NaLi2FeF6 in P-31c
functional: r2SCAN+U
total magnetic moment per atom: 0.00 μ_B/atom

orthorhombic Rb2TlVO4 in #44
functional: r²SCAN
total magnetic moment per atom: 0.00 μ_B/atom